First-principles data

r2SCAN+rVV10 gives In3Ga2Sb5 in C2 a calculated density of 5.67 g/cm³, an E_hull (compound itself excluded from the hull) of 7 meV atom⁻¹ and a cohesive energy of 2.99 eV atom⁻¹.
r2SCAN+U predicts that Pt2CrTiO6 in Pm has a calculated density of 8.94 g/cm³, an E_hull (compound itself excluded from the hull) of 45 meV atom⁻¹ and a density of states at the Fermi energy of 0.11 per eV per atom.
r2SCAN predicts that Ga6B in C2/m has a calculated density of 5.50 g/cm³, an E_hull (compound itself excluded from the hull) of 80 meV atom⁻¹, a cohesive energy of 3.24 eV atom⁻¹ and a density of states at the Fermi energy of 0.28 per eV per atom.
r2SCAN predicts that NiPd2 in P4/mmm has a calculated density of 11.04 g/cm³, an E_hull (compound itself excluded from the hull) of 22 meV atom⁻¹, a cohesive energy of 4.28 eV atom⁻¹ and a density of states at the Fermi energy of 0.98 per eV per atom.
r2SCAN predicts that Sr2RuO5 in P2_12_12_1 has a calculated density of 5.42 g/cm³, an E_hull (compound itself excluded from the hull) of 18 meV atom⁻¹ and a cohesive energy of 5.17 eV atom⁻¹.
r2SCAN+U gives Fe2F7 in Imma a calculated density of 3.29 g/cm³ and an E_hull (compound itself excluded from the hull) of 27 meV atom⁻¹.
r2SCAN+rVV10 predicts that NiTe7O15 in P1 has a calculated density of 5.72 g/cm³, an E_hull (compound itself excluded from the hull) of 91 meV atom⁻¹ and a cohesive energy of 3.88 eV atom⁻¹.
r2SCAN predicts that C54 TiGe2 in Fddd has a calculated density of 6.76 g/cm³, a cohesive energy of 4.54 eV atom⁻¹ and a density of states at the Fermi energy of 0.33 per eV per atom. As measured, it has a density of 6.69 g/cm³ (TiSi2 type, X-ray).
r2SCAN gives ScGa5As in P2/m a calculated density of 5.63 g/cm³, an E_hull (compound itself excluded from the hull) of 78 meV atom⁻¹, a cohesive energy of 3.39 eV atom⁻¹ and a density of states at the Fermi energy of 0.21 per eV per atom.
r2SCAN+rVV10 predicts that ScHf(CN2)2N in P-1 has a calculated density of 4.49 g/cm³, an E_hull (compound itself excluded from the hull) of 4 meV atom⁻¹ and a cohesive energy of 6.65 eV atom⁻¹.
r2SCAN+U predicts that CuVF4 in Immm has a calculated density of 4.45 g/cm³, an E_hull (compound itself excluded from the hull) of 267 meV atom⁻¹ and a density of states at the Fermi energy of 0.52 per eV per atom.
r2SCAN predicts that SrCaSc2O5 in Pmc21 (no spin) has a calculated density of 4.21 g/cm³ and a cohesive energy of 6.41 eV atom⁻¹.
r2SCAN+rVV10 predicts that HfNiAs2 in P-6m2 has a calculated density of 9.61 g/cm³, an E_hull (compound itself excluded from the hull) of 40 meV atom⁻¹, a cohesive energy of 5.16 eV atom⁻¹ and a density of states at the Fermi energy of 0.42 per eV per atom.
r2SCAN+rVV10 predicts that Sb4S3 in R-3m has a calculated density of 5.24 g/cm³, an E_hull (compound itself excluded from the hull) of 76 meV atom⁻¹, a cohesive energy of 3.07 eV atom⁻¹ and a density of states at the Fermi energy of 0.03 per eV per atom.
r2SCAN+U+rVV10 predicts that CoSn2O2F3 in Pc has a calculated density of 5.53 g/cm³.
r2SCAN+rVV10 gives BiSbSe4 in R-3m a calculated density of 6.62 g/cm³, an E_hull (compound itself excluded from the hull) of 136 meV atom⁻¹, a cohesive energy of 2.86 eV atom⁻¹ and a density of states at the Fermi energy of 0.75 per eV per atom.
r2SCAN predicts that Ba2La2NiAs4 in Ibam has a calculated density of 5.67 g/cm³, an E_hull (compound itself excluded from the hull) of 150 meV atom⁻¹, a cohesive energy of 4.38 eV atom⁻¹ and a density of states at the Fermi energy of 0.45 per eV per atom.
r2SCAN+rVV10 gives Ga3SbTe3 in R3m a calculated density of 5.63 g/cm³, an E_hull (compound itself excluded from the hull) of 42 meV atom⁻¹ and a cohesive energy of 3.09 eV atom⁻¹.
r2SCAN predicts that Ba3CS in Pnma has a calculated density of 4.69 g/cm³, an E_hull (compound itself excluded from the hull) of 454 meV atom⁻¹, a cohesive energy of 3.90 eV atom⁻¹ and a density of states at the Fermi energy of 0.32 per eV per atom.
r2SCAN+U predicts that Y2Mn2O5 in C2/m has a calculated density of 4.62 g/cm³ and an E_hull (compound itself excluded from the hull) of 88 meV atom⁻¹.
r2SCAN+rVV10 predicts that CuSn2Bi3 in P3 has a calculated density of 8.28 g/cm³, an E_hull (compound itself excluded from the hull) of 37 meV atom⁻¹, a cohesive energy of 3.09 eV atom⁻¹ and a density of states at the Fermi energy of 0.14 per eV per atom.
r2SCAN predicts that TiRu3B2 in Pnma has a calculated density of 9.22 g/cm³, an E_hull (compound itself excluded from the hull) of 56 meV atom⁻¹, a cohesive energy of 6.49 eV atom⁻¹ and a density of states at the Fermi energy of 0.59 per eV per atom.
r2SCAN gives BaHf5Sn3 in P-6m2 a calculated density of 9.64 g/cm³, an E_hull (compound itself excluded from the hull) of 207 meV atom⁻¹, a cohesive energy of 5.09 eV atom⁻¹ and a density of states at the Fermi energy of 0.49 per eV per atom.
r2SCAN+rVV10 predicts that MoNi3As3 in Amm2 has a calculated density of 8.42 g/cm³, an E_hull (compound itself excluded from the hull) of 56 meV atom⁻¹, a cohesive energy of 4.54 eV atom⁻¹ and a density of states at the Fermi energy of 0.49 per eV per atom.